First-principles data

arsenious oxide (Fdd2), 2D slab, 2 layers by PBE+D3(BJ) -> electron affinity 2.28 eV
Nb2O3Se (P3m1), under -3% of biaxial strain in the (0001) plane (on the ordered crystal's own axes) by PBE+D3(BJ) -> lattice constant a 2.973 Å, lattice constant c 10.59 Å